Computed values

In3S4 (indium sulfide) (#227), (311) surface by r²SCAN -> specific surface energy 0.17 J/m^2